Computed values

When monoclinic Zr2W2C3 (space group C2/m) is calculated with PBE0, the energy of formation is -0.58 eV/atom.

We ran DFT (r2SCAN) on rhombohedral thallium hexafluorogermanate (Tl2GeF6) (space group R-3m) and found that its theoretical least direct gap is 5.46 eV.

When rhombohedral Na2BiNbO6 (space group R-3) is calculated with DFT (r2SCAN), the energy of formation is -2.00 eV/atom.

We ran DFT (r2SCAN) on rhombohedral WSi2N4 (space group R-3m) and found that its theoretical band gap is 2.15 eV.

When a dilute Cu solute in Ti5Tc4Co2 (space group Cmcm) is calculated with DFT (r2SCAN), the heat of solution of Cu is 0.69 eV, the heat of solution of Cu at saturation is 0.69 eV, the change of volume by one atom of Cu is -5.3 Å³ and the excess of the heat at saturation over that from the element is 0.00 eV.

We ran DFT (r2SCAN) on CrB-type HfPt and found that its shear modulus is 62.6 GPa and its Young's modulus is 169 GPa.

When tetragonal Al2P2SeS7 (space group P-4) is calculated with HSE06+D3, the energy of formation is -0.63 eV/atom.

When tetragonal Nb6W5Pd (space group P4/mmm) is calculated with DFT (r2SCAN), the energy of formation is -0.04 eV/atom.

We ran DFT (r2SCAN) on CaTa6O16 (space group Pm) and found that its energy of formation is -3.13 eV/atom.

When cubic VCoGe (space group F-43m) is calculated with DFT (r2SCAN), the theoretical band gap is 0.93 eV.

When Li2O (space group P42/mnm) is calculated with DFT (r2SCAN), the energy of formation is -1.91 eV/atom. In experiments on Li2O (Fm-3m), the formation enthalpy is -599 kJ/mol, or -2.07 eV/atom (298 K).

When wurtzite-derived beryllium silicon nitride is calculated with r2SCAN, averaged at 300 K, over all directions, the mean hole mass is 1.65 mₑ.

When La2Ce3N6 (space group C2/m) is calculated with DFT (r2SCAN), the net moment is 0.00 μB/atom.

When orthorhombic CsYMgTe3(010) (space group Cmcm) is calculated with HSE06, as a correction to r2SCAN+rVV10, the ionisation energy by HSE06 is 3.28 eV and the electron affinity by HSE06 at the most stable face is 0.87 eV.

When orthorhombic Li23N8H (space group Pmn21) is calculated with hybrid DFT (HSE06), the energy of formation is -0.38 eV/atom.

We ran DFT (r2SCAN) on tetragonal CaScHf2ON3 (space group P4/nmm) and found that its shear modulus is 150 GPa and its Young's modulus is 360 GPa.